Calculated properties

Task: estimate the r2SCAN with HSE06 band edges result for nitrogen incorporated on the oxygen sublattice in AgMoO6P (P2_1/c, monoclinic) (4e site at (0.04, 0.16, 0.76), most favorable growth conditions for the defect).
Answer: E_form (E_F at midgap) 3.33 eV

Q: What does DFT-r2SCAN give for the (100) surface of tetra-auricupride (AuCu) (top layer half a layer of Cu, then Au)?
A: The surface energy γ is 1.29 J m⁻².

Q: What does DD-RSH-CAM give for a sulfur interstitial in Hf2N2S (Immm, orthorhombic) (remark: further charges may be stable)?
A: The trap level E_t − E_v (0/2−) is 2.32 eV and the trap depth E_c − E_t (0/2−) is 1.20 eV.

Task: estimate the DFT-HSE06 result for interstitial H in RbBSe3 (P21/c).
Answer: trap level E_t − E_v (+/0) 0.81 eV, trap depth E_c − E_t (+/0) 1.69 eV, trap level E_t − E_v (0/−) 0.85 eV and trap depth E_c − E_t (0/−) 1.65 eV

Q: What does r2SCAN+rVV10 with HSE06 band edges give for Au vacancy in BaAu2SnS4 (C2221) (remark: further charges may be stable)?
A: The number of unpaired electrons in the 0 charge state is 1 and the number of unpaired electrons in the -1 charge state is 0.00.

Task: estimate the DFT-r2SCAN result for a substitutionally disordered alloy of Cu2CdSiSe0.417S3.583 (Pmn2_1, orthorhombic).
Answer: volume 19.4 Å³/atom

Q: What does DFT-r2SCAN give for a substitutionally disordered alloy of Cu2MgSiSeS3 (Pmn2_1, orthorhombic)?
A: The enthalpy of mixing is 5.4 meV atom⁻¹, the Ω (regular solution model) is 0.058 eV per shared site, the calculated density is 3.79 g/cc and the departure of the cell volume from Vegard's law (positive if larger) is -0.1 %.

Task: estimate the DD-RSH-CAM result for carbon incorporated on the oxygen sublattice in α-vanadium pentoxide (Pmmn, orthorhombic) (Wyckoff position 2a (0.25, 0.25, 1.01)).
Answer: trap level E_t − E_v (4+/3+) 1.09 eV and trap depth E_c − E_t (4+/3+) 3.39 eV

Q: What does DFT-r2SCAN give for a random alloy of V3Ge0.5As0.5 (Pm-3n)?
A: The average nearest-neighbor distance d(V–Ge) is 2.64 Å and the average nearest-neighbor distance d(V–As) is 2.64 Å.

Q: What does DFT-r2SCAN give for the (101) surface of Ga2Sr3P4 (C2/c, monoclinic) (top layer Ga, then P)?
A: The surface energy γ is 0.52 J m⁻².

Q: What does r2SCAN with HSE06 band edges give for cobalt incorporated on the lithium sublattice in BeLiN (P2_1/c, monoclinic)?
A: The number of unpaired electrons in the +2 charge state is 4, the number of unpaired electrons in the +1 charge state is 3, the number of unpaired electrons in the 0 charge state is 2 and the number of unpaired electrons in the -1 charge state is 1.

Q: What does DFT-HSE06 give for the (100) surface of W3TeO12 (P1, triclinic) (top layer 2 O, then O and 2 W, from the bulk band edges)?
A: The VBM depth below vacuum is 10.01 eV.